First-principles data

crystal  symmetry  case  theory  computed minimum vertical band gap [eV]
ordered InSe0.5S0.5(110) surface  No. 31  d_slab = 7.6 Å  PBEsol+D3(BJ)  0.846
ordered PtS1.5Se0.5  No. 10  -  r²SCAN+D3(BJ)  0.794
Ba4PI5(010) surface  No. 12  d_slab = 9.7 Å  DFT-r2SCAN  1.953
MgHgTe2  P3m1  -  DFT-PBEsol  0.344
ordered Li3As0.5Sb0.5(11-20) surface  No. 187  d_slab = 6.7 Å  DFT-HSE06  1.494
HfSn2SiO8(001) surface  No. 71  d_slab = 10.0 Å  DFT-HSE06  3.186
CaSn2Te3(10-10) surface  No. 164  d_slab = 15.4 Å  DFT-HSE06  1.137
Hg2Zn3Se3Te2  Cm  -  DFT-r2SCAN  0.367